Calculated properties

| crystal | space group | functional | mean Co Bader volume [Å^3] | mean In Bader volume [Å^3] | mean Ti Bader volume [Å^3] | mean S Bader volume [Å^3] |
|---|---|---|---|---|---|---|
| TiInCoS$_{3}$ | P2$_{1}$/m, no. 11 | r²SCAN | 11.9 | 28.3 | 9.1 | 24.6 |